Computed values

| Formula | Space group | System | Method | Remark | Result |
|---|---|---|---|---|---|
| cubic perovskite BaGeO$_3$ | - | relaxed from Pm-3m | MACE-MPA-0 (machine-learned potential) | - | formation energy -2.2 eV per atom |
| KCuH2O2 | C2 | at 5 GPa | DFT (PBEsol) | doubtful | shortest distance from H to its first shell of neighbours 1.001 Å; longest distance from H to its first shell of neighbours 1.001 Å |